C49 titanium disilicide [Cmcm], (001) facet, 5.3 Å slab
functional: PBEsol
mean distance to the nearest neighbour: 2.482 Å
distance between the film's outermost nuclei: 3.758 Å
shortest distance between two atoms: 2.379 Å

tantalum disilicide [I4/mmm], (110) facet, 9.3 Å slab
functional: PBE
mean distance to the nearest neighbour: 2.663 Å
distance between the film's outermost nuclei: 6.930 Å
shortest distance between two atoms: 2.651 Å

Pd [Fm-3m], (001) surface, 5.8 Å film
functional: PBEsol
mean distance to the nearest neighbour: 2.715 Å
distance between the film's outermost nuclei: 3.804 Å
shortest distance between two atoms: 2.715 Å

HfTi₂N₃ [I4/mmm], (110) facet, 6.5 Å slab
functional: PBE
mean distance to the nearest neighbour: 2.082 Å
distance between the film's outermost nuclei: 4.584 Å
shortest distance between two atoms: 1.995 Å

TaMoN₂ [Imm2], (100) facet, 7.2 Å slab
functional: PBEsol
mean distance to the nearest neighbour: 2.106 Å
distance between the film's outermost nuclei: 5.618 Å
shortest distance between two atoms: 2.056 Å

CoPdNi [I4mm], (100) facet, 6.6 Å slab
functional: PBE
mean distance to the nearest neighbour: 2.444 Å
distance between the film's outermost nuclei: 5.294 Å
shortest distance between two atoms: 2.356 Å

RuCoGeSi, slab cut parallel to the (100) plane, thickness: approx. 14 Å, indexing: ordered cell, substitution: Sn for outermost Ge
functional: PBEsol
mean distance to the nearest neighbour: 2.341 Å
height between the outermost atoms: 13.55 Å
distance from a replaced site to the nearest atom of the rest of the film: 2.551 Å

hcp Y [P63/mmc], (11-20) surface, 5.4 Å film
functional: PBEsol
mean distance to the nearest neighbour: 3.363 Å
distance between the film's outermost nuclei: 3.421 Å
shortest distance between two atoms: 3.363 Å